At the AM05 level, MnCoPd2 (Pmmm) (+1% uniaxial strain along [001]) shows a density of states within about 0.2 eV of the Fermi energy of 0.881 states/eV per atom, an avg. Fermi velocity v_F of 2.895 10⁵ m/s, a spin polarisation of the electronic states near the Fermi level of -60.38 %, a maximum spin magnetic moment on a single atom of 3.569 Bohr magnetons, an energy relative to the unstrained structure of 1.041 meV atom⁻¹ and an applied uniaxial stress (σ > 0 for tension) of 2.414 GPa.